DFT results

ZrAlC2 (space group P4/mmm, tetragonal)
functional: GGA-PBEsol
θD^el: 672.1 K